Simulation summary

With r²SCAN, we obtain for a sheet of WReS3Se a DOS near EF (about ±0.4 eV) of 0.391 states/eV per atom.
Calculations on Pd6Ga8Al (space group R-3, no. 148) with LDA yield a DOS near EF (about ±0.4 eV) of 0.254 states/eV per atom.
Calculations on a tantalum atom occupying a niobium lattice site (next to 5 Nb and 3 W) in Nb4W3 (space group R-3m, no. 166) (1 in 16) with PBEsol yield a DOS near EF (about ±0.4 eV) of 0.831 states/eV per atom.
With HSE06, we obtain for Zr2GaN (space group R-3m, no. 166) a DOS near EF (about ±0.4 eV) of 0.313 states/eV per atom, a Voigt–Reuss–Hill shear modulus of 90.58 GPa, a Young's modulus (Voigt–Reuss–Hill average) of 227.4 GPa, a Poisson's ratio (Hill) of 0.255, a longitudinal wave velocity of the polycrystalline aggregate of 6.306 km/s and a transverse acoustic velocity vT in polycrystalline form of 3.616 km/s.
With HSE06, we obtain for Y3NpH8 (space group Pm-3m, no. 221) (remark: not the ground state; doubtful: the cells may be in different spin or electronic states, so their differences needn't come from the stated change) a DOS near EF (about ±0.4 eV) of 0.242 states/eV per atom, a spin polarization around the Fermi energy of 21.90 %, a maximum local spin moment of 2.876 μ_B and an alloy formation enthalpy from the Fm-3m parent compounds NpH2 and YH2 of -5.247 meV/atom.
Calculations on Fe2Pt3Ni3 (space group Pmmm, no. 47) with SOGGA yield a DOS near EF (about ±0.4 eV) of 0.966 states/eV per atom, a spin polarization around the Fermi energy of -52.20 % and a maximum local spin moment of 3.099 μ_B.
Calculations on Hf3TiN (space group Amm2) with HSE06 yield a DOS near EF (about ±0.4 eV) of 0.387 states/eV per atom.
Calculations on C substituting for N in CaNiN (space group P42/mmc) (1 in 8) with r²SCAN yield a DOS near EF (about ±0.4 eV) of 0.441 states/eV per atom.
With AM05, we obtain for a neutral Si vacancy (site 2 of 6) in SnSi6C2Ge5 (space group P1) (28-atom cell) a DOS near EF (about ±0.4 eV) of 0.220 states/eV per atom.
Calculations on P substituting for S in CoTeS2 (space group R-3m) (7.14% P) with MVS (remark: doubtful: the cells may differ in a second way, such as a distortion that only some of them made, so their differences needn't come from the stated change) yield a DOS near EF (about ±0.4 eV) of 0.338 states/eV per atom.
With PBEsol, we obtain for Hf substituting for La in LaNi4Si (space group Cmmm) (1 in 6) a DOS near EF (about ±0.4 eV) of 0.625 states/eV per atom.
With r²SCAN+rVV10, we obtain for Rh3Al (space group P4/mbm) a DOS near EF (about ±0.4 eV) of 0.789 states/eV per atom.
Calculations on an antimony atom occupying a germanium lattice site (site 4 of 12) in ordered Sn0.125Ge0.75Si0.125 (space group Cm, no. 8) (1 in 36) with r²SCAN yield a DOS near EF (about ±0.4 eV) of 0.129 states/eV per atom.
Calculations on hexagonal pentatitanium trisilicide with PBEsol yield a DOS near EF (about ±0.4 eV) of 0.704 states/eV per atom.
Calculations on a neutral Zr vacancy (site 1 of 3) in Zr5Ge3 (space group Fmmm) (32-atom cell) with HSE06 yield a DOS near EF (about ±0.4 eV) of 0.652 states/eV per atom.
With PBEsol, we obtain for Cd substituting for Si in B20 NiSi (space group P213) (1 in 16) a DOS near EF (about ±0.4 eV) of 0.335 states/eV per atom.
With r²SCAN+SOC, we obtain for an indium atom occupying a gallium lattice site in La2Ni2Ga (space group C2/c, no. 15) (1 in 6) a DOS near EF (about ±0.4 eV) of 0.710 states/eV per atom.
With vdW-DF3-opt1, we obtain for Ir5Al (space group Cmmm, no. 65) a DOS near EF (about ±0.4 eV) of 0.881 states/eV per atom.
Calculations on neutral molybdenum on the copper site in Mo5CuAl2 (space group P-4m2, no. 115) (32-atom cell) with PBEsol yield a DOS near EF (about ±0.4 eV) of 0.602 states/eV per atom.
Calculations on Ta5WAl2C4 (space group P-3m1, no. 164) with r²SCAN+SOC yield a DOS near EF (about ±0.4 eV) of 0.300 states/eV per atom.
With TM, we obtain for Ba2CuO3 (space group Immm, no. 71) a DOS near EF (about ±0.4 eV) of 0.129 states/eV per atom.
Calculations on a silicon atom occupying an aluminum lattice site in Fe7Al (space group I4/mmm, no. 139) (1 in 4) with r²SCAN yield a DOS near EF (about ±0.4 eV) of 0.564 states/eV per atom, a spin polarization around the Fermi energy of -40.79 %, a total magnetic moment per cell of 70.36 μ_B and a maximum local spin moment of 2.696 μ_B.
Calculations on neutral strontium on the lead site in SrYPb6 (space group Fm-3m, no. 225) (32-atom cell) with PBEsol yield a DOS near EF (about ±0.4 eV) of 0.460 states/eV per atom.
With PBEsol, we obtain for neutral interstitial boron in Nb7Au (space group P4/mmm, no. 123) (32-atom cell) a DOS near EF (about ±0.4 eV) of 0.851 states/eV per atom.
Calculations on FeIr3 (space group Pm-3m) with PBEsol yield a DOS near EF (about ±0.4 eV) of 1.208 states/eV per atom and a spin polarization around the Fermi energy of 2.46 %.
Calculations on Fe2MnSnN (space group P4/mmm, no. 123) with r²SCAN yield a DOS near EF (about ±0.4 eV) of 0.654 states/eV per atom, a spin polarization around the Fermi energy of -55.64 % and a maximum local spin moment of 3.251 μ_B.
Calculations on a zinc atom occupying a tantalum lattice site in 1T-tantalum(IV) sulfide (5.56% Zn) with HSE12s (remark: doubtful: the cells may differ in a second way, such as a distortion that only some of them made, so their differences needn't come from the stated change) yield a DOS near EF (about ±0.4 eV) of 0.344 states/eV per atom.
With r²SCAN, we obtain for a neutral titanium vacancy in Ta2TiC2Si (space group I4mm, no. 107) (30-atom cell) a DOS near EF (about ±0.4 eV) of 0.406 states/eV per atom.
With PBEsol, we obtain for a neutral platinum vacancy (site 1 of 4) in Sc2CrPt9 (space group P4/mmm, no. 123) (24-atom cell) a DOS near EF (about ±0.4 eV) of 0.744 states/eV per atom, a spin polarization around the Fermi energy of 30.17 %, a total magnetic moment per cell of 3.393 μ_B and a maximum local spin moment of 2.376 μ_B.
Calculations on neutral interstitial hydrogen in MnPdP (space group P-62m, no. 189) (27-atom cell) with HSE06 yield a DOS near EF (about ±0.4 eV) of 0.324 states/eV per atom, a spin polarization around the Fermi energy of -6.50 %, a total magnetic moment per cell of 28.16 μ_B and a maximum local spin moment of 3.349 μ_B.
Calculations on DyCu2In (space group Fm-3m) with r²SCAN yield a DOS near EF (about ±0.4 eV) of 1.322 states/eV per atom, a spin polarization around the Fermi energy of -74.66 % and a maximum local spin moment of 4.774 μ_B.
With rSCAN, we obtain for NbMoB2 (space group Amm2, no. 38) a DOS near EF (about ±0.4 eV) of 0.364 states/eV per atom.